CoTi2S4 (C2/m, #12), at 4 GPa
functional: DFT (PBEsol)
density of states N(E) averaged over approximately E_F ± 0.2 eV: 0.551 states/eV per atom

AgPd4Sn (F-43m, #216)
functional: SevenNet-l3i5 (machine-learned potential)
average volume per atom: 17.5 Å^3/atom